{"compound": "interstitial F in a stack of amorphous Al2O3 between Ru(0001) electrodes", "system": "8.2 Å from the electrode's outer plane at interface 1, in the amorphous Al2O3, 10.5×10¹³ per cm²", "method": "r²SCAN", "remark": "one site in one model; includes a wider rearrangement of the stack; a lone defect's would differ; only one void was searched; not checked against measurements", "defect formation energy at the electrode Fermi level, referenced to F₂ molecules [eV]": -4.62}
{"compound": "interstitial hydrogen in a monoclinic HfO₂(001) stack between TiN(111) electrodes", "system": "in the electrode, 2.8 Å from interface 1, 6.3×10¹³ cm⁻²", "method": "r²SCAN", "remark": "one site in one model; not checked against measurements", "defect formation energy at the electrode Fermi level, referenced to H₂ molecules [eV]": 2.28}